## Bi2Te3 (bismuth telluride) [C2/m]
r2SCAN+rVV10 results
remark: the crystal is unstable
energy to give off solid Te: 0.20 eV per Te atom

## MgGaSbTe [P3m1]
r2SCAN+rVV10 results
remark: the crystal is unstable
energy to give off solid Te: 1.33 eV per Te atom